DFT results

| Compound | Space group | Method | Result |
|---|---|---|---|
| NbTeSe | #156 | r2SCAN+rVV10 | ε1 at 633 nm 3.0; absorptive part ε2 of the complex permittivity for 633 nm light 7.1 |
| CoPTe | #31 | r²SCAN | Co 3d orbital occupancy per atom 7.9; occupied Co 3d band centre relative to EF -2.42 eV; P 3p orbital occupancy per atom 3.6; occupied P 3p band centre relative to EF -4.05 eV; Te 5s orbital occupancy per atom 1.8; occupied Te 5s band centre relative to EF -12.51 eV |